First-principles data

C11H11N3O6S (space group #9) by r2SCAN+rVV10 -> main component V_zz of the EFG tensor at S -1.94 ×10²¹ V/m², EFG asymmetry parameter η at the S site 0.57, magnitude of C_Q(S) 3.25 MHz, highest nuclear quadrupole resonance frequency of sulfur 1.71 MHz
ScZrRuGa (space group P4mm) by r2SCAN -> 3d orbital population per Sc atom (occupied states) 1.8, occupied Sc 3d band center relative to the Fermi level -2.34 eV, 4d orbital population per Zr atom (occupied states) 3.0, occupied Zr 4d band center relative to the Fermi level -2.49 eV, 4d orbital population per Ru atom (occupied states) 7.4, occupied Ru 4d band center relative to the Fermi level -2.66 eV
Ca1 Mg2 Mn1 Se4 (space group #139) by r2SCAN -> ΔH_f -1.50 eV atom⁻¹
As1 Ni3 Zn2 (space group #166) by r2SCAN -> Ni 3d partial density of states at the Fermi level per eV per Ni atom 0.73, Zn 3d partial density of states at the Fermi level per eV per Zn atom 0.007, As 4s partial density of states at the Fermi level per eV per As atom 0.052, As 4p partial density of states at the Fermi level per eV per As atom 0.39
Pd5 Pt1 Sr8 (space group #82) by r2SCAN -> average Bader volume of Sr 21.0 Å3, average Bader volume of Pd 39.8 Å3, average Bader volume of Pt 41.2 Å3
Ni2 O8 P2 Sr1 (space group #2) by r2SCAN+U -> electron DOS mass m_de 21 m_e, conduction-band effective DOS at 300 K 2.4e+21 cm⁻³, energy separation to the next conduction band of the same spin 0.04 eV, valence-band hole effective mass 26 m_e, density-of-states mass m_d* for holes 12 m_e, VB effective density of states at 300 K 1.1e+21 cm⁻³
Co1 Ni2 O24 P6 V3 (space group #1) by r2SCAN+U -> Co atomic magnetic moment μ(Co) 2.59 μB
Cd2SbP2I (space group C2/c) by r2SCAN+rVV10 shifted to the HSE06 gap -> refractive index at 589 nm for light polarized along b 3.49, index of refraction for a-polarized light (589 nm) 3.49, refractive index along c* at a wavelength of 589 nm 3.61
Al1 Zn3 Zr2 (space group #194) by r2SCAN -> main component V_zz of the EFG tensor at Zr -1.46 ×10²¹ V/m², EFG asymmetry parameter η at the Zr site 0.66, magnitude of C_Q(Zr) 6.20 MHz, highest nuclear quadrupole resonance frequency of zirconium 1.73 MHz, main component V_zz of the EFG tensor at Zn 4.47 ×10²¹ V/m², EFG asymmetry parameter η at the Zn site 0.28
GaSF (space group Pnnm) by r2SCAN+rVV10 -> electron effective mass m* 0.36 m_e
Ga1 Zn2 (space group #227) by r2SCAN -> interband ε_2 at 3 eV 5.9, interband ε_2 at 5 eV 1.3
In1 Sb1 Zn1 (space group #62) by r2SCAN+rVV10 -> average Bader volume of Zn 16.5 Å3, average Bader volume of In 25.6 Å3, average Bader volume of Sb 31.3 Å3
Mn1 N3 Sr2 (space group #64) by r2SCAN -> a-axis hole effective mass 0.86 m_e, hole effective mass along b 4.2 m_e, effective mass of holes in the c direction 8.2 m_e
Cs2 Mg1 S4 Si1 (space group #70) by r2SCAN+SOC -> SOC-induced valence-band spin splitting 0.00 meV, valence-band spin-splitting constant 0.00 eV Å, magnitude of the conduction-band spin splitting 0.00 meV, CB spin-splitting coefficient α 0.00 eV Å
Cd1 Cl6 In1 Sc1 (space group #149) by HSE06 -> calculated bandgap 3.38 eV
Co1 Na6 S4 (space group #186) by r2SCAN shifted to the HSE06 gap -> long-wavelength refractive index 1.88, ε_∞ 3.54, real refractive index (589 nm) 1.95, long-wavelength refractive-index anisotropy 0.010, birefringence at 589 nm 0.011, Abbe number V_d 17